{"formula": "tungsten (W)", "sg": "Pm3̄n", "case": "vacancy-assisted Cd migration, on W's site, paired with a vacancy of W", "xc": "r2SCAN meta-GGA", "cadmium Bader net charge in the minimum-energy state [e]": 0.01, "magnetic moment of Cd in the lowest-energy state [μ_B]": 0, "defect relaxation volume in the ground state [Å³]": -4.1, "shortest Cd–W interatomic distance in the most stable configuration [Å]": 2.76}
{"formula": "tungsten carbide (WC)", "sg": "P6̄m2", "case": "vacancy-assisted Cd migration, on C's site, paired with a vacancy of C", "xc": "r2SCAN meta-GGA", "net Bader charge of the Cd atom in the transition state [e]": -0.17, "m_Cd at the TS [μ_B]": 0, "relaxation volume ΔV_rel at the transition state [Å³]": 17.4, "d_min(Cd-C) at the TS [Å]": 2.07, "d_min(Cd-W) at the TS [Å]": 2.35}
{"formula": "OsAl", "sg": "Pm3̄m", "case": "Cd-for-Al substitution (CdAl)", "xc": "r2SCAN meta-GGA", "Bader charge on Cd [e]": 0.32, "Cd magnetic moment [μ_B]": 0, "relaxation volume ΔV_rel [Å³]": 6.1, "nearest Cd–Os separation [Å]": 2.66, "nearest Cd–Al separation [Å]": 3.00}